Formula & Symmetry & System & Method & Remark & Result \\
\hline
monocation [Fe(C$_8$H$_4$O$_4$)(H$_2$O)$_4$]⁺ in water solution & - & octahedral, sextet, ligand bound by 2 carboxyl O; ligand, in any protonation state: phthalate & B3LYP-D4/C-PCM with no outer waters & - & harmonic wavenumber of the highest-frequency mode 3811 1/cm \\
α-cristobalite SiO2(101) with 4.9 single silanols per nm² & - & band of the O-H stretch of weakly hydrogen-bonded OH bonded to Si (the lower in wavenumber of 2 such; one mode per cell) at the reacting site after the step Mg-O-H* + HfCl4 → Mg-O-HfCl3* + HCl (earlier: MgCp2 binds at O-H and loses Cp as CpH, then H2O replaces the grafted group's Cp with OH, releasing CpH), 1.6 nm² cell & rev-vdW-DF2 & not checked against measurements; the product may have lower forms & integrated IR absorption intensity per cell, polarised along the surface normal 230 km/mol \\
C on Ga's site with added H near the interface of SiO2 on the polar faces of GaN & - & 3.7 Å into the GaN from interface 1, the Ga face, (0001), of GaN against SiO2 & HISS & one site in one model; a metastable level in HSE06; the passivant doesn't stay bonded at the defect; the same calculation in HSE06 missed its lab check & thermodynamic charge-state transition energy (+2/+1) from the valence band top of GaN 2.45 eV; thermodynamic charge-state transition energy (+1/0) from the valence band top of GaN 2.01 eV \\
sapphire (aluminum(III) oxide) & - & complex of a F dopant on an O site and a F dopant on an O site, charge -1, spin 1/2, about C1 symmetry, nucleus: O with 4 Al at 1.80 to 2.06 Å, 2.97 Å from the atom with the most spin & r²SCAN on HSE06 geometries & this charge is never the stable one & integrated spin magnetization in the atom's Voronoi volume 0.065 electrons \\
bare GaAs(110) surface & - & O atom (bonded to Ru, and to Ga of the surface; one of 2 alike) of intact adsorbed RuO4, coverage 0.74 per nm² & r²SCAN on r²SCAN+rVV10 geometries & partly dissociated, with a bond stretched by over 18%; a bond of the surface opens & ground-state q$_{Bader}$(O) -0.98 e; Bader charge of O with the core hole (hole charge included) -0.68 e; ΔN$_{Bader}$ of the adsorbate (core-hole state minus ground state, overestimates charge transfer) 0.57 \\
monoclinic indium gallium zinc oxide (InGaZnO$_4$) & P2/m, monoclinic & complex of a N dopant on an O site and a W dopant on an In site, Ga and Zn ordered in rows, charge +1, spin 1/2, on the In site with 6 O at a mean 2.19 Å and the O site with 1 Ga and 3 In at a mean 2.15 Å, about Cs symmetry, nucleus: Ga with 4 O at 1.88 to 2.08 Å and 1 N at 2.04 Å, 3.48 Å from the atom with the most spin & HSE & sensitive to the k-mesh; rough, as it's sensitive to the k-mesh; the isotropic part lacks core polarization & ⁶⁹Ga principal hyperfine coupling constant (smallest in magnitude) 1.57 MHz; gallium-69 hyperfine parameter along the principal axis of second-strongest coupling 3.28 MHz; principal value of A(⁶⁹Ga) with the greatest magnitude 3.56 MHz \\
ordered Hf$_{0.5}$Zr$_{0.5}$O$_2$ & Pc, monoclinic & Hf monovacancy, net spin 1 μB at charge -1 and 0 μB at charge -2 & DD-r²SCAN & such values missed their lab check & E$_{rel}$ (q = -1, from the q = -2 geometry) 1.55 eV; HR factor, q = -1, starting at the q = -2 geometry 37; effective harmonic phonon energy of the q = -1 potential energy curve in the -1/-2 configuration coordinate diagram 38 meV; E$_{rel}$ (q = -2, from the q = -1 geometry) 1.62 eV; HR factor, q = -2, starting at the q = -1 geometry 36; effective harmonic phonon energy of the q = -2 potential energy curve in the -1/-2 configuration coordinate diagram 40 meV \\
rhombohedral dibismuth tritelluride & - & Y dopant on a Bi site, in the growth that favours it most, with chemical potentials relative to the elements of -3.55 eV for Y and 0 eV for Bi & r²SCAN+rVV10 with HSE06 band edges & not checked against measurements & energy of formation for net charge +2 with the electron chemical potential at the VBM 1.10 eV; energy of formation for net charge 0 with the electron chemical potential at the VBM 0.20 eV; defect formation energy at mid-gap 0.20 eV \\
amorphous mixed oxide of indium, gallium and zinc in the atomic proportions 1:4:1 & - & O atom (bonded to 3 Ga at 1.84 to 1.96 Å), defect-free, quenched sample 5 & LAK on r²SCAN geometries & such values missed their lab check; a learned potential made the glass & ¹⁷O NMR quadrupolar coupling parameter C_Q 4.48 MHz \\
amorphous In-Zn-O with In:Zn = 1:2 & - & O atom (bonded to 2 In and 2 Zn at 1.91 to 2.19 Å), defect-free, quenched sample 3 & LAK on r²SCAN geometries & such values missed their lab check; a learned potential made the glass & ¹⁷O NMR quadrupolar coupling parameter C_Q 2.39 MHz \\
monoclinic HfO$_2$($\bar{1}$11) hydroxylated to 2.3 bridged and 2.3 terminal OH groups/nm² & - & C atom (bonded to H and C, and to Hf of the surface) of intact adsorbed C2H2, coverage 0.76 per nm² & PBEsol ΔSCF on r²SCAN+rVV10 geometries & its lab check passed, but had no case like this; a bond of the surface opens & C 1s core ionization energy (relative to the vacuum level of the surface with no adsorbate, calibrated using one experimental peak) 287.83 eV \\
bare Ru(0001) surface & - & band of the antisymmetric N-C stretch of CH3 bonded to N (mixed with the rock of CH3 bonded to N; the lower in wavenumber of 2 such; 2 modes per cell) at the reacting site after the step Ta(NMe2)5 → Ta(NMe2)4* + NMe2*, 1.0 nm² cell & r²SCAN+rVV10 & such values missed their lab check in r2SCAN+rVV10; the product may have lower forms & harmonic freq. (intensity-weighted avg.) 1027 1/cm; ν̃_harm with H replaced by ²H 811 1/cm \\